DFT results

GGA-PBEsol gives a BiPbAg₂Li₄(11-20) slab (R3m) (t_film = 7.1 Å) an avg. NN distance rNN of 2.726 Å, a film thickness measured between the outermost atomic centers of 5.160 Å and a shortest interatomic distance of 2.616 Å. GGA-PBEsol predicts that the (100) surface of ThCu2Ge2 (I4/mmm) (8.3 Å film) has an avg. NN distance rNN of 2.529 Å, a film thickness measured between the outermost atomic centers of 6.526 Å and a shortest interatomic distance of 2.370 Å. GGA-PBEsol predicts that the (010) surface of GaBO2S (Ima2) (9.0 Å film) has an avg. NN distance rNN of 1.651 Å, a film thickness measured between the outermost atomic centers of 7.706 Å and a shortest interatomic distance of 1.360 Å. GGA-PBE gives the (11-20) surface of hexagonal Li3P (P63/mmc) (10.6 Å film) an avg. NN distance rNN of 2.436 Å, a film thickness measured between the outermost atomic centers of 8.581 Å and a shortest interatomic distance of 2.337 Å. GGA-PBEsol predicts that a rock-salt LiBr(001) slab (t_film = 13.5 Å) has an avg. NN distance rNN of 2.646 Å, a film thickness measured between the outermost atomic centers of 10.95 Å and a shortest interatomic distance of 2.570 Å. GGA-PBE gives an AlFe₆AsN₂(100) slab (I-42m) (t_film = 5.2 Å) an avg. NN distance rNN of 1.925 Å, a film thickness measured between the outermost atomic centers of 4.142 Å and a shortest interatomic distance of 1.770 Å. GGA-PBE gives a Zr₅HfN₆(100) slab (C2/m) (t_film = 6.9 Å) an avg. NN distance rNN of 2.231 Å, a film thickness measured between the outermost atomic centers of 4.795 Å and a shortest interatomic distance of 2.163 Å. GGA-PBEsol predicts that the (10-10) surface of L11 NiCu (R-3m) (5.7 Å film) has an avg. NN distance rNN of 2.409 Å, a film thickness measured between the outermost atomic centers of 4.802 Å and a shortest interatomic distance of 2.351 Å. GGA-PBE predicts that the (11-20) surface of SrMg2Bi2 (P-3m1) (7.3 Å film) has an avg. NN distance rNN of 3.007 Å, a film thickness measured between the outermost atomic centers of 5.263 Å and a shortest interatomic distance of 2.894 Å. GGA-PBE gives an In₃Mg(100) slab (I4/mmm) (t_film = 11.5 Å) an avg. NN distance rNN of 3.252 Å, a film thickness measured between the outermost atomic centers of 9.582 Å and a shortest interatomic distance of 3.183 Å. GGA-PBEsol gives the (010) surface of ZrGeO4 (Cmmm) (10.0 Å film) an avg. NN distance rNN of 1.944 Å, a film thickness measured between the outermost atomic centers of 9.173 Å and a shortest interatomic distance of 1.850 Å. GGA-PBE predicts that an Al₃GaSb₄(11-20) slab (R3m) (t_film = 8.8 Å) has an avg. NN distance rNN of 2.683 Å, a film thickness measured between the outermost atomic centers of 7.215 Å and a shortest interatomic distance of 2.668 Å.